## reaction MoCl4(g) + N2H4(g) → Mo(s) + N2(g) + 4 HCl(g)
ωB97M(2) with measured sublimation enthalpies results
remark: the same calculation in ωB97M-V missed its lab check
enthalpy change of the reaction at 298 K: -1.29 eV

## gaseous InCl2(PH3), name: dichloro(phosphine)indium
ωB97X-D3(BJ) results
centre-to-ligand In–Cl distance: 2.370 Å
In–P interatomic distance: 2.729 Å
θ_Cl-In-Cl: 114 °
smallest Cl–In–P valence angle: 88 °
max. bond angle Cl-In-P: 89 °

## Al in Fm-3m, densely packed, square-faceted A step on the (111) facet, unreconstructed, one layer high
RPBE on rescaled PBEsol geometries results
remark: the same calculation in r2SCAN+rVV10 missed its lab check; not converged with the slab's thickness or the k-mesh
line energy of an isolated step (extrapolated from terraces 6.6 to 13.9 Å wide): 73.6 meV/Å

## amorphous TiO2 with 4.1×10¹⁴ OH/cm², tetrakis(dimethylamido)hafnium adsorbed on a full inhibitor layer of acetic acid (bound by AcOH + OH* → C2H3O2* + H2O; 4.1 per nm²), less one molecule per cell,, 1.46 nm² cell, gas at 10 Pa
transition-state theory on optB88-vdW//r2SCAN+rVV10 results
remark: not checked against measurements; one patch of a glass that a learned potential made; with estimated vibrations
log10 of the fractional coverage of physisorbed or chemisorbed intact molecules in equilibrium with the gas at 250 °C, not counting reactions: -7.9

## pseudomorphic V on Ru(0001)
RPBE results
remark: the same calculation in r2SCAN+rVV10 missed its lab check on wetting
layer 1 addition energy per atom, relative to the equilibrium bulk metal (negative: wets): 0.09 eV
formation energy per atom of monolayer 2 relative to the unstrained bulk metal: -0.11 eV
formation energy per atom of monolayer 3 relative to the unstrained bulk metal: 0.08 eV
Δγ for the first monolayer, bulk-metal reference: 0.22 J/m2
cohesive energy per atom of the first monolayer on the substrate, including film–substrate bonding, vs. free atoms (positive = bound): 4.74 eV

## cluster of 6 Cu atoms on Ru(0001), unreacted with the surface
r2SCAN+rVV10 results
remark: this method missed its lab check
energy of the heaped or upright form less the flat-lying form: 1.06 eV

## gaseous Ti(vinyl)(NMe2)3
PBE0-D3(BJ) results
Ti-C bond distance, center to ligand: 2.104 Å
Ti-N bond distance, center to ligand: 1.884 Å
central Ti atomic charge from intrinsic atomic orbitals: 1.30 e
atoms-in-molecules (AIM) charge of the central Ti atom: 2.07 e

## wurtzite GaN with Sc on 33.3% of the cation sites, (0001) film at +2% biaxial strain, one quasi-random Ga32Sc16N48 cell
DFT (LDA) results
remark: the same calculation in r2SCAN+rVV10 missed its lab check
basal-plane high-frequency permittivity ε_∞,11, 3 ∥ c: 6.26
electronic dielectric constant along [0001]: 6.46

## YAG (Y3Al5O12) in Ia-3d, P on Al's site, on the 24d site with 4 O neighbours at a mean 1.77 Å, with the pure elements as reservoirs
DFT-HSE06 results
remark: not checked against measurements
ΔH_f (E_F = E_VBM + E_g/2): 1.73 eV
stable charge state q at midgap E_F: 2 e
charge-state +2 formation energy (E_F at the VB maximum): -4.57 eV
charge-state 0 formation energy (E_F at the VB maximum): 5.79 eV

## a-GaZnO (Ga:Zn = 1:5), Zn atom (neighbours O at 1.86, 1.88 and 1.92 Å; nearest metal Ga at 2.72 Å; 2.29 Å from the defect) at an O vacancy (charge +1; the missing O was bonded to 1 Ga and 3 Zn; nearest metals Ga at 1.8 Å, Zn at 2.3 Å, Zn at 2.3 Å, Zn at 2.4 Å and Zn at 3.5 Å)
DFT-r2SCAN results
remark: a learned potential made the glass; this form is never the stable one in HSE06
local s spin magnetization inside the PAW sphere: -0.001 electrons
n_p↑ − n_p↓ within the atomic PAW sphere: 0.006 electrons
on-site d spin population (PAW sphere): 0.011 electrons

## a Si dangling bond (backed by one Ge, one O and one Si) near the interface of HfO2/SiO2 on Si0.5Ge0.5(001) strained to Si, 0.6 Å into the Si0.5Ge0.5 from interface 1, the upper (001) face of Si0.5Ge0.5 against SiO2
HISS results
remark: one site in one model; one charge is only metastable; the same calculation in HSE06 failed its lab check on Si and SiC
ε(0/-1) − E_VBM, Si0.5Ge0.5: 1.13 eV

## Sc-site Cl at the commensurate Al3Sc(111)/TaN(0001) heterointerface, with TaN in the WC structure type and N-terminated, one solute atom per 0.87 nm², matched at 1:4 surface cells, rotated by 0°, TaN strained by -1.6% and -1.6%
DFT-r2SCAN results
remark: not checked against measurements; an idealized interface, with no sites tried inside the TaN
min E_seg vs. substitutional solute in bulk Al3Sc (E_seg < 0: segregation favored): -1.20 eV

## gaseous AsI⁻, doublet, anion of: arsenic monoiodide
ωB97X-D3(BJ) results
E_ZPE: 0.014 eV
harmonic frequency: 221 cm-1

## hydroxylated monoclinic HfO2(-111), with 2.3 terminal OH and 2.3 bridging OH per nm², N atom (bonded to 3 C, and to Hf of the surface) of intact adsorbed NEt3, coverage 0.76 per nm²
r2SCAN ΔSCF on r2SCAN+rVV10 geometries results
remark: not checked against measurements
core-level N 1s binding-energy shift (relative to N bonded to 3 C in gaseous NEt3): 0.39 eV
initial-state part of the N 1s shift (relative to N bonded to 3 C in gaseous NEt3): 1.82 eV
final-state (screening) part of the N 1s shift (relative to N bonded to 3 C in gaseous NEt3): -1.43 eV

## polar orthorhombic (Pca21) ZrO2 with Gd on 18.8% of the cation sites and compensating vacancies on 4.69% of the O sites, stress-free, one quasi-random Zr26Gd6O61 cell
DFT-PBEsol results
remark: not checked against measurements; the polar phase is strongly distorted; a more distorted form of the stress-free polar phase is lower
mean high-frequency relative permittivity: 5.27

## clean (001) surface of germanium with 2×1 periodicity, reaction SbH3(g) → SbH2* + H* (dissociative adsorption) at neighbouring atoms of two dimers in one row (bare Ge and bare Ge), 2.56 nm² cell
transition-state theory on RPBE//r2SCAN+rVV10 results
remark: r2SCAN+rVV10 missed its lab check on barriers; a barrierless path may exist
log rate (base 10, s⁻¹ per free site) with the gas at 1 Torr as the initial state, at 300 °C: 0.0
log rate (base 10, s⁻¹ per free site) with the gas at 1 Torr as the initial state, at 400 °C: 0.3
log rate (base 10, s⁻¹ per free site) with the gas at 1 Torr as the initial state, at 500 °C: 0.6

## corundum (Al2O3), chlorine substitutional on oxygen (Cl_O), charge +1
DFT-r2SCAN results
remark: such values missed their lab check, which had only other elements
Al 2p ΔBE (initial state, defective minus perfect crystal, 2-atom average at 2.1 Å from the defect center): 0.54 eV
Al 2p ΔBE (initial state, defective minus perfect crystal, 2-atom average at 2.3 Å from the defect center): 0.73 eV

## 2-atom Rh nucleus on low-cristobalite SiO2(101) covered with 4.9 Si-CH3 moieties per nm², lowest form found, unreacted with the surface
r2SCAN+rVV10 results
remark: this method missed its lab check; an atom lies within the surface; rests on an intact structure that is metastable against reacting with the surface
−E_form per atom of the adsorbed cluster, relative to isolated adatoms (positive = stable): 0.36 eV
adatom detachment energy (one atom, final state an isolated adatom): 0.71 eV

## clean Ir(111), surface Ir atom (bonded to 9 Ir, and to N of the adsorbate; 0.1 Å above the adsorbate-free surface's top heavy atom; one of 2 alike) beside the adsorbed product of the step NH3 → NH2* + H* (NH3 dissociates at a bond to H), coverage 0.98 per nm²
r2SCAN ΔSCF on r2SCAN+rVV10 geometries results
remark: the product may have lower forms
Ir 4f7/2 core-level binding energy relative to E_F (calibrated against one experimental peak): 60.63 eV
E_B(Ir 4f7/2) − E_B(substrate Ir 4f7/2): -0.18 eV
initial-state part of BE(Ir 4f7/2) − BE(substrate Ir 4f7/2): -0.25 eV
core-hole screening contribution to the Ir 4f7/2 BE shift relative to the substrate signal: 0.07 eV

## gas-phase reaction WCl4(OiPr)2 → WCl4(OiPr) + OiPr
a collision-limit estimate on CCSD(T)//PBE0-D3(BJ) results
remark: not checked against measurements
log₁₀ of the upper-bound high-pressure-limit rate coefficient in s⁻¹ at 200 °C: -12.4
log₁₀ of the upper-bound high-pressure-limit rate coefficient in s⁻¹ at 300 °C: -6.5
log₁₀ of the upper-bound high-pressure-limit rate coefficient in s⁻¹ at 400 °C: -2.4

## amorphous InGaZnO_x (In/Ga/Zn molar ratio 1/1/2), Zn atom (with a share of the trapped electrons; neighbours O at 1.94, 2.02 and 2.17 Å; nearest metal In at 2.63 Å; 2.33 Å from the defect) at interstitial H (charge -1; as a hydroxyl; nearest metals Zn at 2.3 Å, Zn at 2.4 Å, In at 2.5 Å, Zn at 2.8 Å and Zn at 3.1 Å)
LAK ΔSCF on r2SCAN geometries results
remark: not checked against measurements; a learned potential made the glass; metals trap two of the electrons, and in HSE06 such forms are almost never as stable as charge +1; without the cell's charged background, about 0.2 eV higher per unit of positive charge
E_B(Zn 2p) − ⟨E_B(Zn 2p, defect-free film)⟩: 0.02 eV

## clean Cu(111), reaction [C2H5O]* + HfCp(NMe2)3 → NMe2* + [C2H5O]Hf(C5H5)(NMe2)2 (HfCp(NMe2)3 = (cyclopentadienyl)tris(dimethylamido)hafnium) at a full inhibitor layer of ethanol (bound by EtOH → C2H5O* + ½ H2; 4.7 per nm²), 1.48 nm² cell
r2SCAN+rVV10 results
remark: an unconfirmed saddle
QTAIM charge of the reacting Cu atom at the transition state: 0.46 e
QTAIM charge of the reacting O atom at the transition state: -1.24 e
QTAIM charge of the reacting Hf atom at the transition state: 2.40 e
QTAIM charge of the reacting N atom at the transition state: -1.16 e

## o-Hf0.25Zr0.75O2 (Pca2₁, polar) with 6.25% of O sites vacant and uncompensated, stress-free, one quasi-random Zr24Hf8O60 cell, single domain, axis 1 the long one and 3 along the polarization as counted from fluorite
DFT-HSE06 results
remark: not checked against measurements
elastic constant C44: 88 GPa
elastic constant C55: 85 GPa
elastic constant C66: 124 GPa

## monoclinic P21/c Hf0.5Zr0.5O2 with 9.38% cation-site Sr doping and 4.69% of O sites vacant for charge compensation, stress-free, one quasi-random Zr15Hf14Sr3O61 cell
DFT (LDA) results
orientationally averaged static dielectric constant, clamped cell: 19.1
smallest principal component of the clamped static dielectric tensor: 16.6
intermediate principal clamped static permittivity ε^S: 19.8
largest principal static dielectric constant at fixed strain: 21.1